DFT results

According to r2SCAN, Br on Si's site in diamond cubic Si (Fd-3m) (charge +2, 1 unpaired electron) has a nearest-neighbor Br–Si distance of 2.60 angstrom and a distance from Br to each of its 2nd to 4th closest Si neighbours of 2.76 angstrom.